Simulation summary

Within r²SCAN on r²SCAN+rVV10 geometries, the reaction Si-O + H2 → Si-H + H-O of one molecule with one Si-O bond in densified vitreous SiO$_{2}$ (at a typical Si–O–Si linkage of 142°, breaking bond 1.61 Å, target Si bonded to 4 O, leaving O to 2 Si) (remark: barely checked against measurements; the glass is a bond-switching model; probably about 0.2 eV too low, to judge by coupled cluster on molecules) is found to have an E$_{TS}$ (vs. free gas + empty glass) of 2.90 eV and an activation barrier ΔE‡ referenced to the molecule's most stable precursor state at the bond of 2.75 eV.